DFT results

Calculations on the (001) surface of Mg2C3 in Pnnm (3.7 Å film) with MS-PBEl yield an ionisation energy of 3.74 eV.